Calculated properties

Within r2SCAN, the (11-21) face of CaPdPb (P-62m, No. 189) (outermost layer a half-occupied layer of Pd, subsurface Pb) is found to have a work function Φ of 3.8 eV.
Within r2SCAN, the (001) surface of CaNi2P2 (I4/mmm) (ending in half a plane of Ca over P) is found to have a work function Φ of 2.5 eV.
The (100) face of Ta₄VMn₅ (P4/mmm, No. 123) (outermost layer Ta₄V, subsurface 5 Mn) was studied in r2SCAN, where its work function Φ equals 4.3 eV.
Within r2SCAN, the (011) face of TaW₂Mo (Immm, No. 71) (outermost layer W, subsurface Mo) is found to have a work function Φ of 4.0 eV.